{"formula": "Cd3 Se4 Sn1", "sg": "I-42m", "case": "+2% uniaxial strain along [100]", "xc": "PBEsol", "energy relative to the unstrained cell [meV/atom]": 0.640, "uniaxial stress, positive in tension [GPa]": 0.351}
{"formula": "zinc-blende AlAs", "case": "+3% shear strain between [001] and [110]", "xc": "PET-MAD-S 1.6 (machine-learned potential)", "energy relative to the unstrained cell [meV/atom]": 3.326, "shear stress [GPa]": 1.564}
{"formula": "Fe1 In2 Ru1 Sc2", "sg": "Amm2", "case": "+3.6% uniaxial strain along [100], other dimensions held", "xc": "PBEsol", "energy relative to the unstrained cell [meV/atom]": 14.63, "uniaxial stress, positive in tension [GPa]": 7.213}
{"formula": "Cd1 Hg4 Mg1 Te6", "sg": "P3m1", "case": "+1.5% biaxial strain in the (0001) plane", "xc": "GAM", "energy relative to the unstrained cell [meV/atom]": 2.533, "mean in-plane stress, positive in tension [GPa]": 0.776}
{"formula": "monoclinic HfO2", "sg": "P21/c", "case": "+1.5% shear strain between [100] and [010]", "xc": "r2SCAN", "energy relative to the unstrained cell [meV/atom]": 1.150, "shear stress [GPa]": 2.128}
{"formula": "Cs1 N4 Rb1 V2", "sg": "F-43m", "case": "+1% uniaxial strain along [110]", "xc": "PET-OMAD-S (machine-learned potential)", "energy relative to the unstrained cell [meV/atom]": 0.591, "uniaxial stress, positive in tension [GPa]": 1.088}
{"formula": "Al4 Ga1 N5", "sg": "I4/m", "case": "+1% uniaxial strain along [001]", "xc": "r2SCAN", "energy relative to the unstrained cell [meV/atom]": 0.819, "uniaxial stress, positive in tension [GPa]": 3.236}
{"formula": "B2NP", "sg": "P-4m2", "case": "+2% biaxial strain in the (001) plane", "xc": "r2SCAN", "energy relative to the unstrained cell [meV/atom]": 10.51, "mean in-plane stress, positive in tension [GPa]": 9.625}
{"formula": "As2 Cs1 Mg4 P1", "sg": "P4/mmm", "case": "+2% biaxial strain in the (100) plane, other dimensions held", "xc": "r2SCAN", "energy relative to the unstrained cell [meV/atom]": 4.820, "mean in-plane stress, positive in tension [GPa]": 1.400}
{"formula": "Ba2 Hf1 O6 Zr1", "sg": "P4/mmm", "case": "-1.6% biaxial strain in the (001) plane", "xc": "PBEsol", "energy relative to the unstrained cell [meV/atom]": 9.480, "mean in-plane stress, positive in tension [GPa]": -6.550}
{"formula": "Ge7Si3", "sg": "R3m", "case": "+2.4% biaxial strain in the (11-20) plane, other dimensions held", "xc": "Tersoff (force field)", "energy relative to the unstrained cell [meV/atom]": 15.13, "mean in-plane stress, positive in tension [GPa]": 4.392}
{"formula": "Te1 Zn1", "sg": "P6422", "case": "+1.5% uniaxial strain along [0001]", "xc": "LAK", "energy relative to the unstrained cell [meV/atom]": 1.405, "uniaxial stress, positive in tension [GPa]": 1.108}
{"formula": "Al2 In1 N3", "sg": "Imm2", "case": "+0.5% biaxial strain in the (010) plane", "xc": "r2SCAN", "energy relative to the unstrained cell [meV/atom]": 0.635, "mean in-plane stress, positive in tension [GPa]": 1.927}
{"formula": "B1 C1 Na1", "sg": "P63/mmc", "case": "+1.5% biaxial strain in the (0001) plane", "xc": "r2SCAN", "energy relative to the unstrained cell [meV/atom]": 7.393, "mean in-plane stress, positive in tension [GPa]": 8.080}
{"formula": "Mn1 Ni7", "sg": "Fm-3m", "case": "-0.75% biaxial strain in the (001) plane", "xc": "MEAM (force field)", "energy relative to the unstrained cell [meV/atom]": 0.894, "mean in-plane stress, positive in tension [GPa]": -1.745}
{"formula": "O4 Pb3", "sg": "Pbam", "case": "-1.5% biaxial strain in the (100) plane", "xc": "PBEsol", "energy relative to the unstrained cell [meV/atom]": 3.513, "mean in-plane stress, positive in tension [GPa]": -2.341}